Simulation summary

Q: What does HSE06 give for cubic perovskite caesium magnesium fluoride (input structure in space group I4/mcm)?
A: The calculated band-gap energy is 9.0 eV.